Simulation summary

An ordered monolayer of the alcohol C10H5F17O (R-OH → RO* + H*, R = 1H,1H,2H,2H-perfluorodecyl, H* on a surface anion) on unpassivated (110) face of rutile-structured SnO₂ (areal density 1.86 nm⁻², 2-molecule supercell) was studied in rev-vdW-DF2 (remark: sensitive to the slab's thickness), where its number of tail bonds in the gauche conformation equals 0 per cell, its average number of molecule–surface bonds equals 1 per molecule and its average adsorbate–substrate bond length d(O–Sn) equals 2.04 Å.

Within rev-vdW-DF2, an ordered monolayer of the carboxylic acid C12H22O2 (R-COOH → RCOO* + ½ H2, R = undec-10-enyl) on bare TiN(100) (4.48 molecules per nm², 2 per cell) is found to have a number of tail bonds in the gauche conformation of 0 per cell, an average number of molecule–surface bonds of 2 per molecule and an average adsorbate–substrate bond length d(O–Ti) of 2.07 Å.

An ordered monolayer of the alkyne C14H26 (R-C≡CH → RCC* + ½ H2, R = dodecyl) on bare Ag(111) (5.56 molecules per nm², 2 per cell) was studied in rev-vdW-DF2, where its number of tail bonds in the gauche conformation equals 0 per cell, its average number of molecule–surface bonds equals 3.5 per molecule and its average adsorbate–substrate bond length d(C–Ag) equals 2.38 Å.

Within rev-vdW-DF2, an ordered monolayer of the phosphonic acid C12H27O3P (R-PO(OH)2 → RPO3H* + ½ H2, R = dodecyl) on bare Pd(111) surface (areal density 3.81 nm⁻², 1-molecule supercell) (remark: r2SCAN+rVV10's magnetism here may be an artefact) is found to have a number of tail bonds in the gauche conformation of 0 per cell, an average number of molecule–surface bonds of 2 per molecule and an average adsorbate–substrate bond length d(O–Pd) of 2.14 Å.

An ordered monolayer of the sulfonic acid C10H5F17O3S (R-SO3H → RSO3* + H*, R = 1H,1H,2H,2H-perfluorodecyl, H* on a surface anion) on clean monoclinic ZrO₂(001) (areal density 1.86 nm⁻², 1-molecule supercell) was studied in rev-vdW-DF2 (remark: includes a rearrangement of the surface), where its number of tail bonds in the gauche conformation equals 0 per cell, its average number of molecule–surface bonds equals 2 per molecule and its average adsorbate–substrate bond length d(O–Zr) equals 2.25 Å.

Within rev-vdW-DF2, an ordered monolayer of the phosphonic acid C11H25O4P (R-PO(OH)2 → RPO3H* + ½ H2, R = 11-hydroxyundecyl) on bare Al(111) (4.15 molecules per nm², 2 per cell) is found to have a number of tail bonds in the gauche conformation of 0 per cell, an average number of molecule–surface bonds of 2 per molecule and an average adsorbate–substrate bond length d(O–Al) of 1.94 Å.

Within rev-vdW-DF2, an ordered monolayer of the thiol C8H18S (R-SH → RS* + ½ H2, R = octyl) on bare Cu(110) surface (areal density 5.58 nm⁻², 1-molecule supercell) (remark: without the metal adatoms that real thiolates bind) is found to have a number of tail bonds in the gauche conformation of 0 per cell, an average number of molecule–surface bonds of 2 per molecule and an average adsorbate–substrate bond length d(S–Cu) of 2.24 Å.

Within rev-vdW-DF2, an ordered monolayer of the alcohol C18H38O (R-OH → RO* + H*, R = octadecyl, H* on a surface anion) on bare tetragonal SrTiO3(001), SrO-ended (areal density 3.3 nm⁻², 1-molecule supercell) is found to have a number of tail bonds in the gauche conformation of 0 per cell, an average number of molecule–surface bonds of 2 per molecule and an average adsorbate–substrate bond length d(O–Sr) of 2.59 Å.

Within rev-vdW-DF2, an ordered monolayer of the aminosilane C15H36N2Si (O-H* + R-SiMe2(NMe2) → O-SiMe2R* + HNMe2, R = 11-aminoundecyl) on 4H-SiC(0001), with one OH on each top Si atom (2.04 molecules per nm², 1 per cell) (remark: on the hexagonally stacked one of this polytype's two terraces) is found to have a number of tail bonds in the gauche conformation of 0 per cell, an average number of molecule–surface bonds of 1 per molecule and a Si(molecule)–O(surface) bond length of 1.68 Å.

An ordered monolayer of the sulfonic acid C4H10O3S (R-SO3H → RSO3* + ½ H2, R = butyl) on bare Rh(111) surface (areal density 4.6 nm⁻², 2-molecule supercell) was studied in rev-vdW-DF2, where its number of tail bonds in the gauche conformation equals 0 per cell, its average number of molecule–surface bonds equals 2.5 per molecule and its average adsorbate–substrate bond length d(O–Rh) equals 2.17 Å.

Within rev-vdW-DF2, an ordered monolayer of the phosphonic acid C12H27O3P (R-PO(OH)2 → RPO3H* + ½ H2, R = dodecyl) on unmodified RuAl (110) surface (areal density 3.99 nm⁻², 1-molecule supercell) (remark: r2SCAN+rVV10's magnetism here may be an artefact) is found to have a number of tail bonds in the gauche conformation of 0 per cell, an average number of molecule–surface bonds of 2 per molecule and an average adsorbate–substrate bond length d(O–Al) of 1.90 Å.

An ordered monolayer of the phosphonic acid C6H6F9O3P (R-PO(OH)2 → RPO3H* + ½ H2, R = 1H,1H,2H,2H-perfluorohexyl) on bare Au(111) surface (areal density 2.29 nm⁻², 1-molecule supercell) was studied in rev-vdW-DF2 (remark: without the herringbone reconstruction), where its number of tail bonds in the gauche conformation equals 0 per cell, its average number of molecule–surface bonds equals 2 per molecule and its average adsorbate–substrate bond length d(O–Au) equals 2.27 Å.

An ordered monolayer of the thiol C8H18S (R-SH → RS* + ½ H2, R = octyl) on bare ZrN(100) (3.82 molecules per nm², 2 per cell) was studied in rev-vdW-DF2, where its number of tail bonds in the gauche conformation equals 0 per cell, its average number of molecule–surface bonds equals 2 per molecule and its average adsorbate–substrate bond length d(S–Zr) equals 2.74 Å.

Within rev-vdW-DF2, an ordered monolayer of the alcohol C4H10O (R-OH → RO* + ½ H2, R = butyl) on bare Ni(111) surface (areal density 4.81 nm⁻², 1-molecule supercell) is found to have a number of tail bonds in the gauche conformation of 0 per cell, an average number of molecule–surface bonds of 3 per molecule and an average adsorbate–substrate bond length d(O–Ni) of 1.95 Å.

Within rev-vdW-DF2, an ordered monolayer of the carboxylic acid C5H10O2 (R-COOH → RCOO* + H*, R = butyl, H* on a surface anion) on clean hexagonal La₂O₃(0001) (areal density 2.99 nm⁻², 2-molecule supercell) (remark: includes a rearrangement of the surface) is found to have a number of tail bonds in the gauche conformation of 0 per cell, an average number of molecule–surface bonds of 4 per molecule and an average adsorbate–substrate bond length d(O–La) of 2.78 Å.

An ordered monolayer of the carboxylic acid C11H5F17O2 (R-COOH → RCOO* + H*, R = 1H,1H,2H,2H-perfluorodecyl, H* on a surface anion) on bare GaN(10-10) (2.43 molecules per nm², 2 per cell) was studied in rev-vdW-DF2, where its number of tail bonds in the gauche conformation equals 0 per cell, its average number of molecule–surface bonds equals 2 per molecule and its average adsorbate–substrate bond length d(O–Ga) equals 1.98 Å.